Calculations on a Pca2_1 ZrO2 (011) slab in vacuum (8 cation layers) (c-axis polarization, 3 HCl added to each side of the slab, in-plane cell area 38 Å²) with r2SCAN+rVV10 (remark: not checked against measurements; it may have no barrier to the lower form; only metastable) yield a spacing between cation layers 7 and 8 (counted from the polarization's positive face) of 1.783 Å.